harmonic transition-state theory on r2SCAN+rVV10//rev-vdW-DF2 predicts that the dissociation of adsorbed SiHCl$_{3}$ into adsorbed SiCl$_{3}$ and adsorbed H on the Si-terminated (111) surface of CoSi$_{2}$ precovered with 3.4 ethylcyclopentadienyl (EtCp) per nm² (1.49 nm² cell) (remark: the same calculation in rev-vdW-DF2 missed its lab check on clean surfaces' barriers; the layer has a lower arrangement that the search missed; the barrier may be too high, as the path starts above the reactants' lowest state; the layer rearranges into a higher form than its reference, and a lower one may exist; the barrier may be too low, as DFT didn't follow the whole path; may be too fast, as any rise to the separated fragments isn't counted) has a log10 of the forward rate constant in s⁻¹ at 200 °C of -11.3, a log10 of the forward rate constant in s⁻¹ at 300 °C of -7.2, a log10 of the forward rate constant in s⁻¹ at 400 °C of -4.3 and a log10 of the reactive sticking probability at 300 °C, assuming no blocking by the layer of -19.7. DD-r2SCAN predicts that a Ni interstitial (Ni$_{i}$) in m-HfO$_{2}$ (net spin 1 μB at charge +1 and 0 μB at charge 0) (remark: a lower electronic state was found; the host also self-traps holes; such values missed their lab check) has a vertical emission energy for radiative capture of a hole by the defect in charge state 0 of 3.45 eV. HSE06 on r2SCAN geometries gives an O atom (bonded to 2 In and 1 Ga; 3.02 Å from the defect) at an O vacancy holding two H (charge +2; as one H on metal and a hydroxyl; the missing O was bonded to 2 In and 1 Ga; nearest metals Ga at 1.8 Å, In at 2.3 Å, In at 2.9 Å, In at 3.7 Å and Ga at 3.7 Å) in non-crystalline In-Ga oxide of metal composition In:Ga = 1:1 (remark: such values missed their lab check; a learned potential made the glass) a C_Q (e²qQ/h) of ¹⁷O of 4.63 MHz. RPBE//rev-vdW-DF2 predicts that SiHI2 adsorbed on Si-terminated MnP-type RhSi(011) (axes b < a < c) precovered with 8.2 I per nm² (1.58 nm² cell) (remark: the same calculation in rev-vdW-DF2 missed its lab check on clean surfaces; the layer rearranges into a higher form than its reference, and a lower one may exist; an adsorbed state may be short-lived) has an adsorption energy penalty vs. the clean surface (positive = weaker binding) of 3.61 eV.